formula & space group & case & theory & remark & result & lab value \\
\hline
trigonal scandia(0001) surface & P$\bar{3}$m1 & film thickness 16.6 Å & PBEsol & - & surface energy σ 0.61 J/m² & - \\
PtNiSi2 & Pmn21 & (100) surface, 3.5 Å film & PBE & - & DOS within ~0.2 eV of E$_{F}$ 0.627 states/eV per atom & - \\
monoclinic NbSi$_{4}$C$_{5}$ & Cm & P$_{C}$ (next to 4 Si), 1-in-25 replacement & PBE & doubtful: it includes the strain energy of another functional's geometry & substitution energy 0.85 eV & - \\
CsCl-type TiZn & - & - & MACE-MPA-0 (machine-learned potential) & - & heat of formation -0.19 eV per atom & - \\
WSe2 & - & neutral W vacancy in a sheet, 36-atom cell, W-rich & PBEsol & - & formation energy E$_{f}$ 5.73 eV & - \\
HfZrH4 & C2/m & (010) surface, 5.3 Å film & PBEsol & - & surface energy σ 2.16 J/m² & - \\
r-boron nitride & - & V$_{N}^{0}$, supercell size: 32 atoms & r2SCAN+rVV10 & - & largest local magnetic moment (spin contribution) 0.102 μB & - \\
beta-silicon nitride(0001) surface & - & film thickness 4.4 Å & PBE & - & average nearest-neighbor distance ⟨d$_{NN}$⟩ 1.681 angstrom; film thickness (nucleus to nucleus) 3.625 angstrom; separation of the closest pair of atoms 1.623 angstrom & - \\
2H-SnS2 & P-3m1 & sheet, 5 layers & PBE+D3 & - & VBM depth below vacuum 6.71 eV & SnS2 (P-3m1): ionisation energy 6.44 eV (single crystal, 300 K, slight surface contamination, possible band bending, XPS) \\
orthorhombic Si$_{3}$GeSn$_{2}$ & Imm2 & - & PET-OMat-S (machine-learned potential) & - & min. optical phonon freq. at Γ (imag. as negative) 53.81 cm-1 & - \\
orthorhombic VNbN$_{2}$(110) surface & Cmc2$_{1}$ & film thickness 3.9 Å & PBEsol & - & work function Φ 3.02 eV & - \\
rhombohedral NaAgClBr(11$\bar{2}$0) surface & R3m & film thickness 4.1 Å & HSE06@PBE & - & VBM depth below vacuum 6.84 eV & - \\
orthorhombic potassium niobium oxide & - & V$_{O}^{0}$ (5-fold site), 30-atom cell, μ$_{i}$ = μ$_{i}$(pure element) & r²SCAN & - & formation energy E$_{f}$ 6.16 eV & - \\
trigonal Mg$_{2}$ZnO$_{3}$ & P$\bar{3}$m1 & N$_{O}$ (next to 3 Mg and 3 Zn), 1-in-12 replacement & PBE & - & net spin magnetisation per cell 1 μB; largest local magnetic moment (spin contribution) 0.444 μB & - \\
cubic CoCu$_{3}$(111) surface & Pm$\bar{3}$m & film thickness 6.1 Å & revPBE & - & net magnetic moment μ 0.35 μB/atom & - \\
trigonal Al$_{5}$GaSb$_{2}$As$_{4}$ & P3m1 & - & PBEsol & - & volumetric mass density 4.148 g/cc; average nearest-neighbor distance ⟨d$_{NN}$⟩ 2.493 angstrom; unit-cell parameter a 4.130 angstrom; lattice parameter c 20.27 angstrom; Ga–neighbour distance averaged over the 4 closest atoms 2.501 angstrom; Al–neighbour distance averaged over the 4 closest atoms 2.539 angstrom & - \\
orthorhombic Na$_{2}$LiGaAs$_{2}$ & Cmce & Si$_{As}$ (site 1 of 2), 1-in-8 replacement & BLYP+D3 & doubtful: the moment doesn't fit the electron count, so bands are partly filled on this k-mesh & net spin magnetisation per cell 0.705 μB; largest local magnetic moment (spin contribution) 0.266 μB & - \\
Zr$_{3}$Al & - & (111)-oriented film, around 8 angstroms thick, outermost aluminum swapped out for magnesium & PBE & - & work function Φ 4.08 eV & - \\
InAl3O6 & R3 & Zn substituting for Al (site 2 of 3), 1 in 12 & PBEsol & - & unit-cell parameter a 4.981 angstrom; lattice parameter c 13.45 angstrom; mean distance between the dopant and its 6 nearest neighbours 2.083 angstrom; change in cell volume per atom 1.603 % & - \\
beta-lead monoxide & - & - & LDA & - & m$_{h}$* (harmonic average over directions) 2.162 m0 & - \\
trigonal zinc sulphide & P3m1 & Cl$_{S}$ (site 8 of 8), 12.5% Cl doping & r²SCAN & - & unit-cell parameter a 3.807 angstrom; lattice parameter c 25.94 angstrom; mean distance between the dopant and its 4 nearest neighbours 2.672 angstrom; change in cell volume per atom 4.059 % & - \\
rhombohedral PtCoOSe & R3m & - & SevenNet-l3i5 (machine-learned potential) & - & bulk elastic modulus 88 GPa & - \\
TaAsP & - & (100)-oriented film, thickness ≈ 12 Å, indices referred to the ordered cell, Sb substituted for the outermost As & PBEsol & - & work function Φ 4.67 eV & - \\
tetragonal copper(II) oxide(101) surface & P4$_{2}$/mmc & film thickness 7.7 Å & PBE & - & work function Φ 5.39 eV & CuO (C2/c): work function 5.34 eV (photoelectric threshold of semiconductor, surface possibly not fully clean) \\
cubic aluminum antimonide(110) surface & - & film thickness 10.9 Å & PET-OMAD-S+D3(BJ) (machine-learned potential) & - & surface energy σ 0.86 J/m² & - \\
fluorite-type cobalt disilicide(110) surface & Fm$\bar{3}$m & film thickness 15.0 Å & PBEsol & - & DOS within ~0.2 eV of E$_{F}$ 0.448 states/eV per atom & - \\
ScHfSi & P63/mmc & (10-10) surface, 8.1 Å film & PBEsol & - & surface energy σ 1.74 J/m² & - \\
rhombohedral Hf$_{2}$Ti$_{3}$CN$_{4}$ & R3m & N$_{i}^{0}$, 40-atom cell, μ$_{i}$ = μ$_{i}$(pure element) & PBEsol & - & formation energy E$_{f}$ 3.30 eV & - \\
orthorhombic HfSnGe$_{2}$O$_{8}$ & C222 & Sn$_{Ge}^{0}$, supercell size: 36 atoms & HSE06@PBE & - & calculated largest energy gap near the Fermi level 3.693 eV; calculated energy gap between occupied and unoccupied states 3.693 eV & - \\
monoclinic Hf$_{2}$ZrSe$_{4}$Te$_{2}$ & C2/m & ultrathin sheet, 1L & PBE+D3(BJ) & doubtful & DOS within ~0.2 eV of E$_{F}$ 0.151 states/eV per atom & - \\
orthorhombic TiCrTa$_{2}$O$_{8}$ & Imm2 & - & PBEsol & - & heat of formation -2.73 eV per atom & - \\
hexagonal BTO & - & Ni$_{Ti}$ (site 2 of 2), 1-in-6 replacement & r²SCAN & - & substitution energy 8.37 eV & - \\